Simulation summary

MgZnSe2 in P-4m2, substitutional Bi on the Mg site (BiMg), alloy with an ordered atomic arrangement | DFT-HSE06 | nearest-neighbor Bi-Se distance (charge state -1) 2.79 Å | off-center displacement of Bi (charge state -1) 0.86 Å